Simulation summary

r2SCAN run on a-InGaZnO4 at a low density of 4.75 g/cm³, O atom (bonded to 2 In and 1 Ga; 3.68 Å from the defect) at an O vacancy (charge +2; the missing O was bonded to 1 In and 2 Ga; nearest metals In at 2.0 Å, Ga at 2.7 Å, Ga at 3.0 Å, Ga at 3.2 Å and Ga at 3.7 Å) (remark: such values missed their lab check; a learned potential made the glass; includes a lasting rearrangement of the glass) finished: C_Q(¹⁷O) = 3.85 MHz, EFG asymmetry parameter η = 0.27